First-principles data

Formula & Space group & System & Functional & Result \\
\hline
Sr$_{6}$YCr(BO$_{3}$)$_{6}$ & R$\bar{3}$ & - & r2SCAN+U & minimum boron–oxygen bond distance d$_{min}$ 1.36 Å; minimum chromium–oxygen bond distance d$_{min}$ 2.00 Å; minimum yttrium–oxygen bond distance d$_{min}$ 2.27 Å; minimum strontium–oxygen bond distance d$_{min}$ 2.53 Å \\
Sb$_{4}$(P$_{2}$Se$_{6}$)$_{3}$ & P2$_{1}$/c & hydrogen interstitial defect (H$_{\mathrm{i}}$) & DD-RSH-CAM & (+/-) level relative to the valence band maximum 1.43 eV; (+/-) level's depth below the conduction band minimum 0.79 eV \\